crystal, case, theory, remark, result
clean TiN(100) surface, "reaction MoO2Cl2 → MoO2Cl* + Cl* at a full inhibitor layer of iodoethane (bound by EtI → C2H5* + I*; 1.7 per nm²), less one molecule per cell,, 1.78 nm² cell", r2SCAN+rVV10, not checked against measurements; an unconfirmed saddle; its electronic state is in doubt, "E_TS − E(separated reactants) -3.26 eV; activation barrier from the adsorbed state 1.27 eV; shift of the transition-state energy by the inhibitor, inhibited less uninhibited surface, each at its best site 0.69 eV"
amorphous HfO2 with 6.7 OH per 100 Å² of surface, "reaction [C6H6N]* + Hf(NO3)4 → NO3* + [C6H6N]Hf(NO3)3 at a full inhibitor layer of aniline (bound by aniline + OH* → C6H6N* + H2O; 4.2 per nm²), less one molecule per cell,, 1.19 nm² cell", HSE06-D3(BJ)//r2SCAN+rVV10, "not checked against measurements; from a constrained structure, not a true saddle; one patch of a glass that a learned potential made", E_TS − E(separated reactants) 0.28 eV; activation barrier from the adsorbed state 1.06 eV
bare W(110) slab, "reaction SiH3(NSi2H6) → SiH3* + NSi2H6* at a full inhibitor layer of aniline (bound by aniline → C6H6N* + ½ H2; 2.7 per nm²), 1.48 nm² cell", optB88-vdW//r2SCAN+rVV10, not checked against measurements; an unconfirmed saddle; other bonds change too; the true top may be higher, "E_TS − E(separated reactants) -0.41 eV; shift of the transition-state energy by the inhibitor, inhibited less uninhibited surface, each at its best site 4.44 eV"
bare Ru(0001) slab, "reaction Ru(tmm)(CO)3 → Ru(tmm)(CO)2* + CO* (Ru(tmm)(CO)3 = tricarbonyl(trimethylenemethane)ruthenium) at a full inhibitor layer of benzoic acid (bound by PhCOOH → C7H5O2* + ½ H2; 1.9 per nm²), 1.57 nm² cell", rev-vdW-DF2//r2SCAN+rVV10, "not checked against measurements; the inhibitors move aside, over an unknown barrier; the top is only an upper limit; the top may be a constrained point on the way into the layer", "E_TS − E(separated reactants) 1.42 eV; shift of the transition-state energy by the inhibitor, inhibited less uninhibited surface, each at its best site 4.76 eV"
bare Cu(110) slab, "reaction Ru(EtCp)2 → C14H17Ru* + H* (by C-H scission; Ru(EtCp)2 = bis(ethylcyclopentadienyl)ruthenium) at a full inhibitor layer of (dimethylamino)trimethylsilane (bound by SiMe3(NMe2) → SiC5H14N* + ½ H2; 1.9 per nm²), less one molecule per cell,, 1.08 nm² cell", r2SCAN+rVV10, not checked against measurements, "E_TS − E(separated reactants) -0.25 eV; activation barrier from the adsorbed state 1.17 eV; shift of the transition-state energy by the inhibitor, inhibited less uninhibited surface, each at its best site 0.19 eV; reaction energy from the separated reactants to the adsorbed products -1.44 eV"
"OH-terminated wz-CoO(0001), 5.7 bridge-bonded OH per nm², a model for cobalt's native oxide", "reaction [C6H6N]* + Ru(tmm)(CO)3 → [C6H6N]Ru(tmm)(CO)2* + CO (Ru(tmm)(CO)3 = tricarbonyl(trimethylenemethane)ruthenium) at a full inhibitor layer of aniline (bound by aniline + OH* → C6H6N* + H2O; 3.6 per nm²), 1.40 nm² cell", optB88-vdW//r2SCAN+rVV10, "not checked against measurements; from a constrained structure, not a true saddle; this method nearly closes the oxide's gap", E_TS − E(separated reactants) 3.30 eV; activation barrier from the adsorbed state 4.12 eV
amorphous SiO2 with 4.1 OH per nm², "reaction Ru(tmm)(CO)3 → Ru(tmm)(CO)2* + CO (Ru(tmm)(CO)3 = tricarbonyl(trimethylenemethane)ruthenium) at a full inhibitor layer of phenol (bound by phenol + OH* → C6H5O* + H2O; 4.1 per nm²), less one molecule per cell,, 1.45 nm² cell", HSE06-D3(BJ)//r2SCAN+rVV10, "not checked against measurements; from a constrained structure, not a true saddle; one patch of a glass that a learned potential made; the constraint may raise the top; the slab has a lower form", "E_TS − E(separated reactants) 2.24 eV; activation barrier from the adsorbed state 2.91 eV; shift of the transition-state energy by the inhibitor, inhibited less uninhibited surface, each at its best site 1.30 eV"
"hydroxylated wurtzite ZnO(0001), with 5.6 bridging OH per nm²", "reaction MoF6 → MoF5* + F*, 1.08 nm² cell", r2SCAN+rVV10, this method missed its lab check on barriers; other bonds change too; the polar slab has an unscreened field, E_TS − E(separated reactants) -3.10 eV
amorphous Al2O3 surface with 7.2 F atoms per nm², "reaction Mo(PhEt)2 → Mo(PhEt)* + PhEt (Mo(PhEt)2 = bis(ethylbenzene)molybdenum), 2.22 nm² cell", optB88-vdW//r2SCAN+rVV10, r2SCAN+rVV10 missed its lab check on barriers; a higher saddle may lie on the way; a lower path may exist; a structure isn't fully relaxed; one patch of a glass that a learned potential made; the saddle covers only part of the step; the slab has a lower form, E_TS − E(separated reactants) 0.62 eV
"Si0.5Ge0.5(100) terminated with OH on the Si atom and H on the Ge atom of every dimer, on alternate sides of the row", "reaction MoO2Cl2 → MoO2Cl* + Cl* (opening one of the surface's Si-Ge bonds), 1.22 nm² cell", rev-vdW-DF2//r2SCAN+rVV10, r2SCAN+rVV10 missed its lab check on barriers; one random arrangement of the alloy; other bonds change too, E_TS − E(separated reactants) -0.08 eV; maximum activation energy from any minimum along the reaction path 1.10 eV
"amorphous MoO3 with 4.1 OH per nm² (a model of molybdenum's native oxide), carrying the product of O-H* + MoCl5 → O-MoCl4* + HCl (with that O pulled off the surface)", "reaction MoOCl4* + H2 → MoHCl4(OH)*, 1.46 nm² cell", rev-vdW-DF2//r2SCAN+rVV10, "not checked against measurements; from a constrained structure, not a true saddle; one patch of a glass that a learned potential made; the precursor's own reaction is doubtful", E_TS − E(separated reactants) 2.09 eV
"Mo(110), with half a layer of O in threefold hollows (2×1)", "reaction [C4H9S]* + MoCl5 → Cl* + [C4H9S]MoCl4 at a full inhibitor layer of butanethiol (bound by BuSH → C4H9S* + ½ H2; 5.0 per nm²), 1.82 nm² cell", optB88-vdW//r2SCAN+rVV10, not checked against measurements; an unconfirmed saddle, E_TS − E(separated reactants) 0.08 eV
bare Co(0001) slab, "reaction Ru(tmm)(CO)3 → Ru(tmm)(CO)2* + CO* (Ru(tmm)(CO)3 = tricarbonyl(trimethylenemethane)ruthenium) at a full inhibitor layer of 3-hexyne (bound by hexyne → C6H9* + ½ H2; 3.4 per nm²), 1.47 nm² cell", r2SCAN+rVV10, not checked against measurements; the top is only an upper limit; the top may be a constrained point on the way into the layer, E_TS − E(separated reactants) 2.02 eV
"Si(100)-(2×1), with one NH2 and one H on each dimer, and every NH2 on the same side of the row", "reaction N-H* + RuO4 → N-RuO3(OH)*, 1.18 nm² cell", rev-vdW-DF2//r2SCAN+rVV10, r2SCAN+rVV10 missed its lab check on barriers, E_TS − E(separated reactants) 0.40 eV